DFT results

## Cs3K(O2)2 (Pm)
r2SCAN results
magnetic moment per atom: 0.00 Bohr magnetons per atom

## Sc3Zr2P4 (No. 12)
r2SCAN+rVV10 results
magnetic moment per atom: 0.00 Bohr magnetons per atom

## Ti4CrMn6Fe (No. 164)
r2SCAN results
magnetic moment per atom: 0.87 Bohr magnetons per atom

## CuVF6 (No. 14)
r2SCAN+U results
magnetic moment per atom: 0.00 Bohr magnetons per atom

## LaAlGeI2 (No. 160)
r2SCAN+D4 results
magnetic moment per atom: 0.00 Bohr magnetons per atom

## LaCoOsB2 (No. 119)
r2SCAN results
magnetic moment per atom: 0.00 Bohr magnetons per atom

## La2BeNiO6 (Fm-3m)
r2SCAN+U results
magnetic moment per atom: 0.00 Bohr magnetons per atom

## Nb3CN2 (P-3m1)
PBE results
magnetic moment per atom: 0.00 Bohr magnetons per atom

## LuFe2HfO6 (No. 4)
r2SCAN+U results
magnetic moment per atom: 0.00 Bohr magnetons per atom

## Li2HfAs2 (No. 164)
r2SCAN results
magnetic moment per atom: 0.00 Bohr magnetons per atom

## NaMn4SbSe3 (No. 44)
r2SCAN results
magnetic moment per atom: 0.00 Bohr magnetons per atom

## MnNbF6 (No. 225)
r2SCAN+U results
magnetic moment per atom: 0.00 Bohr magnetons per atom

## CsNi4F12 (No. 146)
r2SCAN+U results
magnetic moment per atom: 0.29 Bohr magnetons per atom

## K3TeBr2 (No. 189)
PBE results
magnetic moment per atom: 0.00 Bohr magnetons per atom

## La2MgNi2 (No. 127)
r2SCAN results
magnetic moment per atom: 0.00 Bohr magnetons per atom

## RbCrCl3 (No. 63)
HSE06 results
magnetic moment per atom: 0.00 Bohr magnetons per atom